Simulation summary

crystal & symmetry & case & method & remark & result \\
\hline
wurtzite AlN with 16.7% Sc on the cation sublattice & - & (0001)-oriented film at -3% epitaxial strain, biaxial, one Al40Sc8N48 special quasirandom structure, uniform switching through the hexagonal layered (h-BN-type) phase & PBEsol & the same calculation in r2SCAN+rVV10 missed its lab check; real films switch at far lower fields & intrinsic coercive field from the maximum slope of the switching path, forward 41.5 MV/cm; intrinsic E_c from the steepest slope of the path (backward) 41.8 MV/cm \\
N at the asymmetric Σ75 52.2° GB with planes (3 -4 0)/(2 -11 10) in face-centred cubic Cu & - & putative ground state, 8.34 solutes/nm² & r2SCAN & the solute changed the boundary's structure; a lower structure may exist & min. N-Cu interatomic distance, d_min 1.85 Å; mean net atomic charge of the N solutes from Bader analysis -0.77 e; mean atomic volume of the N solutes from Voronoi tessellation 10.2 Å3 \\
bixbyite In2O3 & #206 & indium-site bismuth (BiIn), 6-fold O-coordinated In site, mean distance 2.19 Å, total magnetic moment 1 μB for q = +1 and 0 μB for q = 0 & HSE06 & such energies were too low in their lab check & classical (Franck-Condon) emission energy for radiative electron capture at charge +1 0.13 eV; vertical excitation energy from the defect level to the CBM, initial charge state 0 1.62 eV \\
the aqueous half-reaction [Ru(HO2)2(H2O)4]²⁺ + e⁻ ⇌ [Ru(HO2)2(H2O)4]⁺ & - & ligand, in any protonation state: peroxide & ωB97M-V/C-PCM//B3LYP-D4 with no outer waters and a literature proton hydration energy & the same calculation in ωB97M-V/SMD missed its lab check & standard reduction potential vs. SHE 1.87 V \\
adsorbed HF + adsorbed O → adsorbed OH + adsorbed F over Ir(111) & - & - & harmonic transition-state theory on optB88-vdW//rev-vdW-DF2 & the same calculation in rev-vdW-DF2 missed its lab check on barriers & log10 of the site-normalized forward rate constant in s⁻¹ at unit coverages, 200 °C 9.4; log10 of the site-normalized forward rate constant in s⁻¹ at unit coverages, 300 °C 9.8; log10 of the site-normalized forward rate constant in s⁻¹ at unit coverages, 400 °C 9.9 \\
AlH(Me-amd)* → AlH* + Me-amd* over Rh(111) & - & Me-amd: N,N'-dimethylacetamidinate & optB88-vdW//rev-vdW-DF2 & this method puts whole depositions too far uphill & reaction energy relative to isolated adsorbed species, without coadsorbate interactions 0.70 eV \\
CuAl2 (θ phase) (211) twin boundary with Ti on Al sites & - & one segregated atom for every 0.74 nm² of boundary & PBEsol & not checked against measurements & change in ideal work of separation per segregant atom, Rice-Wang thermodynamic model, segregant at its most favourable site on either fracture surface (negative if embrittling) 0.54 eV \\
non-crystalline HfO2 with 6.7 surface OH groups per square nanometer & - & bis(ethylcyclopentadienyl)ruthenium adsorbed on a full inhibitor layer of butanethiol (bound by BuSH + OH* → C4H9S* + H2O; 3.3 per nm²), lateral cell area: 1.19 nm² & rev-vdW-DF2//r2SCAN+rVV10 & not checked against measurements; one patch of a glass that a learned potential made & adsorption energy for molecular (undissociated) adsorption, negative if favorable -0.70 eV \\